{"compound": "B3 BeTe(100)/layered perovskite Ca3Ti2O7(100)", "method": "r2SCAN+rVV10", "work of interfacial separation [J m⁻²]": 1.73, "shortest nearest-neighbor distance across the interface [Å]": 1.50, "interface dipole potential step ΔV [eV]": 3.83}
{"compound": "hexagonal Mg(0001)/tetragonal AgInS2(110)", "method": "r2SCAN+rVV10", "remark": "this method failed a lab check: work of separation", "work of interfacial separation [J m⁻²]": 1.14}
{"compound": "zinc-blende InP", "space_group": "F-43m", "method": "an estimate of the branch point (r2SCAN+rVV10)", "branch-point energy E_BP above the valence-band edge [eV]": 0.54}
{"compound": "TiAl on InAs(110)", "method": "r2SCAN with HSE06 band edges", "remark": "this method failed a lab check: a barrier's change between two contacts on one III–V crystal; this method failed a lab check: a barrier's change between two nitrides or other such compounds on Si or Ge", "electron Schottky barrier [eV]": -0.463, "hole Schottky barrier [eV]": 0.712}